Calculated properties

When AsS2SnY4 [#10] (constrained to the Y4SnSbS2 lattice) is calculated with DFT-HSE06, the theoretical E_gap is 0.00 eV. When B8 BeSe (pressure: 8 GPa) is calculated with DFT-HSE06, the theoretical E_gap is 0.99 eV. In the lab, BeSe (F-43m) at ambient pressure shows a band gap of 4.0 eV. We ran DFT (LDA) on the W-Nb compound W3Nb [#63] and found that its theoretical E_gap is 0.00 eV. We ran B3LYP on C2H4As4 [#9] and found that its theoretical E_gap is 2.65 eV. We ran HISS on C20H18F2N2O4 [#2] (pressure: 1 GPa) and found that its theoretical E_gap is 2.44 eV. When CO2 [#136] (pressure: 2 GPa) is calculated with rVV10, the theoretical E_gap is 6.21 eV. When Mo2S2Se4W [#156] is calculated with GFN1-xTB (tight binding) (remark: doubtful: it relaxed to a cell whose proportions differ from the given one's by over 8%), the theoretical E_gap is 1.19 eV. We ran DFT-PBEsol on P2SiZr6 [#189] and found that its theoretical E_gap is 0.00 eV. When HfMoWN3 [Imm2] (at 7.5 GPa) is calculated with DFT-PBEsol, the theoretical E_gap is 0.00 eV. When C4H5NO3 [#19] (pressure: 2 GPa) is calculated with GW (G0W0@r²SCAN), the theoretical E_gap is 7.24 eV. When WMoO4 [Amm2] is calculated with rev-vdW-DF2, the theoretical E_gap is 0.77 eV. When MoAg [R-3m] is calculated with mBEEF, the theoretical E_gap is 0.00 eV. When potassium cobalt oxide (KCoO2) [#166] is calculated with DFT-r2SCAN, the theoretical E_gap is 1.72 eV. We ran DFT-r2SCAN on TlSnSbBr6 [P312] (-3.6% biaxial strain in the (0001) plane, other dimensions held) and found that its theoretical E_gap is 1.85 eV. When Na3Ba3P2Bi [P-62m] (at 3 GPa) is calculated with DFT-HSE06, the theoretical E_gap is 1.33 eV. We ran DSH on AgLa2LiO2Te2 [#115] and found that its theoretical E_gap is 2.89 eV. We ran DFT (LDA) on pyrite-type O2Pb (uniaxially strained by +4.5% along [001]) and found that its theoretical E_gap is 0.00 eV. In experiments on unstrained O2Pb (β, P42/mnm), the optical gap is 1.7 eV. When a 2D form of ordered MoS1.5Te0.5 is calculated with DFT-PBEsol, the theoretical E_gap is 1.52 eV. We ran TPSSh on Au2CdSeSiTe3 [#1] and found that its theoretical E_gap is 1.15 eV. We ran DFT-HSE06 on sodium lithium zinc oxide (NaLiZnO2) [#156] and found that its theoretical E_gap is 3.38 eV. We ran DFT-HSE06 on ordered Cd0.5Hg0.5S [#160] and found that its theoretical E_gap is 1.08 eV. We ran r²SCANh on FTeY [#194] and found that its theoretical E_gap is 1.33 eV. We ran HSE12s on hafnium tin selenide (HfSn2Se6) [#12] and found that its theoretical E_gap is 0.87 eV. When rubidium mercury aluminum telluride (RbHg2AlTe4) [#23] is calculated with DFT-HSE06, the theoretical E_gap is 1.97 eV. When Br2ISc [#194] is calculated with DFT-HSE06, the theoretical E_gap is 0.00 eV. When Na4CdAs2 [R-3m] (+2.4% biaxial strain in the (0001) plane) is calculated with evGW0@r²SCAN, the theoretical E_gap is 1.37 eV. When BaSr2Ti3O9 [P-3m1] (+1.6% biaxial strain in the (0001) plane) is calculated with DFT-PBEsol, the theoretical E_gap is 1.67 eV. When indium titanium fluoride (In2TiF6) [#164] (uniaxially strained by +1.6% along [1-100]) is calculated with N12-SX, the theoretical E_gap is 3.88 eV. When silver iridium sulfide (AgIrS2) [#164] is calculated with evGW0@PBEsol, the theoretical E_gap is 0.87 eV. When AtCl2I [#2] is calculated with ωB97X, the theoretical E_gap is 5.47 eV. We ran DFT-PBEsol on the Rh-Au compound RhAu4 [#71] and found that its theoretical E_gap is 0.00 eV. We ran DFT-PBEsol on the Au-Ag-Cu-Bi compound Au3Ag4Cu2Bi3 [#156] (constrained to the Au3Ag4Cu2Sn3 lattice) and found that its theoretical E_gap is 0.00 eV.